Simulation summary

With MACE-MPA-0 (machine-learned potential), we obtain for cubic BaZrO3 [Pm-3m] a bulk elastic modulus of 150 GPa.
With PET-OMat-S (machine-learned potential), we obtain for Ca$_4$Sb$_2$Se [P$\bar{6}$m2] a bulk elastic modulus of 33 GPa.